Calculated properties

a-SiO₂ with an OH site density of 4.1 sites/nm², reaction [C4H10O3P]* + Mo(cht)(CO)3 → [C4H10O3P]Mo(cht)(CO)2* + CO (Mo(cht)(CO)3 = tricarbonyl(cycloheptatriene)molybdenum) at a full inhibitor layer of butylphosphonic acid (bound by BuPO3H2 + OH* → PC4H10O3* + H2O; 3.4 per nm²), less one molecule per cell,, lateral cell area: 1.45 nm²; optB88-vdW//r²SCAN+rVV10 (remark: not checked against measurements; an unconfirmed saddle; one patch of a glass that a learned potential made; the slab has a lower form); apparent activation energy relative to the separated reactants 0.31 eV; E_TS − E_IS, with the adsorbed state as initial state (IS) 1.34 eV